Compound  Space group  Theory  Enthalpy of formation [eV/atom]
Mg2CdZn5O8  Pm  DFT (PBEsol)  -1.7